Crystal  Symmetry  Functional  Formation energy [eV per atom]
CsRb4I2Cl3  Immm  r²SCAN  -2.05
Ga6N5P  P31m  r2SCAN+rVV10  -0.56
CsICl6  #166  r²SCAN  -0.82
K2RuBr6  #225  OFR2  -1.20
ordered Mg0.5Cd0.5Y  #99  LAK  -0.13
CaZn2SnSi  #119  PBEsol  -0.22
Ti2ZrVGe2  P-4m2  RPA@r2SCAN  -0.51
ordered Mg0.5Hg0.5S  #115  PET-OMAD-S (machine-learned potential)  -0.80
LaPdCuZn  #160  HSE06  -0.57
RbAg2AuS2  #12  r²SCAN  -0.54
cubic Laves phase SrPd2  Fd-3m  PBEsol  -0.62
CaScPt2Ga2  #164  SCAN+rVV10  -1.18
TaPtAl  #74  r2SCAN+rVV10  -0.73
Fe2Zn3  #164  PET-OMat-S (machine-learned potential)  0.15
Tl2Ga2AlAs5  #119  r²SCAN  -0.26
LiMgPtBi  #216  PBEsol  -0.48